Simulation summary

## Ag$_7$Te$_5$ (space group C2/m)
r2SCAN+rVV10 results
mean Bader basin volume (Ag): 20.9 Å³
mean Bader basin volume (Te): 30.0 Å³

## PtAuTeO6 (space group C2/c)
DFT (r2SCAN) results
gap slope with pressure: 16.9 meV/GPa
calculated gap slope with log volume: -1.75 eV
calculated least direct gap slope with log volume: -1.85 eV
log moment slope with log volume: -0.21
hydrostatic bulk modulus: 104 GPa

## Rb$_2$WI$_2$Cl$_4$ (space group I4/mmm)
r2SCAN+U+rVV10 results
largest spin moment within a sphere: 1.25 μB

## beta-K2SO4-type Rb$_2$ZnBr$_4$
r2SCAN+rVV10 results
hole mass (along b): 0.45 m_e
hole mass (along a): 8.0 m_e
hole mass (along c): 9.0 m_e

## Ca$_4$ScTa$_3$N$_8$ (space group R$\bar{3}$m)
DFT (r2SCAN) results
reflectance (450 nm): 28 %
reflectance (550 nm): 17 %
reflectance (633 nm): 10 %
reflectance (650 nm): 8 %

## Sr2Zn3Ge (space group Fmmm)
DFT (r2SCAN) results
width of hyperbolic range: 0.00 eV
mean interband ε2 from 800 to 2500 nm: 38

## Mn(HSO$_4$)$_2$ (space group P2$_1$/c)
r2SCAN+U results
bulk modulus: 31 GPa

## Na$_2$CaCuF$_6$ (space group P2$_1$/c)
r2SCAN+U results
calculated band gap: 3.04 eV

## LaAu$_2$ (space group P6/mmm)
DFT (r2SCAN) results
remark: metallic, and in good metals electrons carry most of the heat
electronic thermal conductivity by Wiedemann Franz at 300 K: 23 W/(m K)
bulk over shear modulus: 5.15
longitudinal sound speed: 2.95 km/s
transverse sound speed: 1.16 km/s
mean sound speed: 1.31 km/s
Debye temperature: 135 K
minimum lattice thermal conductivity: 0.35 W/(m K)

## Ge$_3$Te$_2$Se (space group Pmmn)
r2SCAN+rVV10 results
formation energy: -0.06 eV/atom

## Ba$_2$LaZn$_2$TaO$_8$ (space group P4/mmm)
DFT (r2SCAN) results
formation energy: -2.85 eV/atom

## Li2BaGeSeS3 (space group Cm)
hybrid DFT (HSE06) results
calculated least direct gap: 2.96 eV
calculated band gap with spin-orbit coupling: 2.96 eV

## Cr$_3$TeBr$_7$ (space group P3m1)
r2SCAN+U+rVV10 results
hole mass (in the ab plane): 7.6 m_e
hole mass (along c): 1.4 m_e

## La$_4$Zn$_3$ (space group R$\bar{3}$m)
DFT (r2SCAN) results
interband ε2 (0.5 eV): 76
interband ε2 (0.75 eV): 42
interband ε2 (1 eV): 26
interband ε2 (1.25 eV): 24
interband ε2 (1.5 eV): 25
interband ε2 (2 eV): 19

## C$_{12}$H$_{19}$NO$_3$ (space group P1)
r2SCAN+rVV10 results
electron density of states mass: 7.2 m_e
effective density of conduction states at 300 K: 4.8e+20 per cm³
distance to the next conduction band: 0.06 eV
hole mass: 35 m_e
hole density of states mass: 13 m_e
effective density of valence states at 300 K: 1.1e+21 per cm³

## o-Mo$_9$Se$_{11}$
DFT (r2SCAN) results
electrons per atom (filled shells, Mo 4d): 5.1
band centre from the Fermi level (filled shells, Mo 4d): -2.35 eV
electrons per atom (filled shells, Se 4p): 4.3
band centre from the Fermi level (filled shells, Se 4p): -3.05 eV

## PrCdGa (space group P$\bar{6}$2m)
DFT (r2SCAN) results
formation energy: -0.60 eV/atom

## NiP$_2$TeO$_8$ (space group P2$_1$/m)
r2SCAN+U results
field gradient Vzz (Ni): -10.7 ×10²¹ V/m²
field gradient's asymmetry (Ni): 0.03
quadrupole coupling size (Ni): 42.0 MHz
highest NQR line (Ni): 21.0 MHz
field gradient Vzz (Te): -39.3 ×10²¹ V/m²
field gradient's asymmetry (Te): 0.22

## Co$_4$RhS$_8$ (space group C2/m)
DFT (r2SCAN) results
states at the Fermi level per eV per atom of its element (Co 3d): 0.78
states at the Fermi level per eV per atom of its element (Rh 4d): 0.93
states at the Fermi level per eV per atom of its element (S 3p): 0.48

## double perovskite Sr$_2$NdTaO$_6$
DFT (r2SCAN) results
remark: 4f levels left out
gap slope with pressure: 13.6 meV/GPa
calculated gap slope with log volume: -1.91 eV
hydrostatic bulk modulus: 141 GPa

## Zr$_3$Ru$_2$Ir (space group P4/mmm)
DFT (r2SCAN) results
mean interband ε2 from 800 to 2500 nm: 38

## Rb$_4$CuAgP$_2$ (space group C2/m)
r2SCAN+rVV10 results
hole mass (normal to the bc plane): 2.5 m_e
hole mass (along b): 3.3 m_e
hole mass (along c): 4.1 m_e

## Mg$_2$TiTa$_2$O$_8$ (space group C2/c)
r2SCAN+U results
formation energy: -3.10 eV/atom

## C$_8$H$_8$EuNO$_9$ (space group P$\bar{1}$)
r2SCAN+rVV10 results
magnetic moment: 0.22 μB/atom